DFT results

formula & space group & theory & remark & ratio of bulk modulus to shear modulus & longitudinal speed of sound [km/s] & transverse sound velocity [km/s] & mean acoustic wave velocity [km/s] & Debye temperature [K] & minimum lattice contribution to the thermal conductivity [W/m·K] \\
\hline
Bi₄Rh₂Mg & R3̄m & r²SCAN+rVV10 & metallic, and in good metals electrons carry most of the heat & 3.47 & 3.25 & 1.48 & 1.67 & 172 & 0.42 \\
Cu₂Ba₃ & P3̄m1 & r2SCAN meta-GGA & metallic, and in good metals electrons carry most of the heat & 1.94 & 2.56 & 1.42 & 1.58 & 142 & 0.27 \\
melilite-type MgCa₂Ge₂O₇ & - & r2SCAN meta-GGA & - & 4.40 & 5.51 & 2.30 & 2.60 & 324 & 0.98 \\
Rb₈Sb₂Se & Immm & r²SCAN+rVV10 & - & 1.92 & 2.51 & 1.39 & 1.55 & 132 & 0.24 \\